Computed values

HSEsol run on orthorhombic MgSeO4 [Imma, No. 74] finished: computed band gap = 5.24 eV
HSEsol run on rhombohedral CdAlGe3Si3AsS [R3m, No. 160] finished: computed band gap = 1.01 eV
r2SCAN run on shandite-type Pd3Tl2S2 finished: computed band gap = 0.00 eV
r2SCAN+rVV10 run on Si3As4O12 [I-43d] finished: computed band gap = 5.49 eV
HSE06 run on tetragonal Ir2TeO6 [P42/mnm, No. 136] finished: computed band gap = 0.00 eV
HSEsol run on monoclinic WO3 [P21/c, No. 14] finished: computed band gap = 3.13 eV [lab value: WO3 (phase not stated): band gap 2.7 eV (indirect, approximate)]
G0W0 with spin-orbit coupling run on tetragonal BaTa2O6 [P4/mmm, No. 123] finished: computed band gap = 3.88 eV [lab value: BaTa2O6 (orthorhombic): band gap 4.1 eV]
r2SCANh run on rhombohedral CdGa12P12S [R3, No. 146] finished: computed band gap = 2.38 eV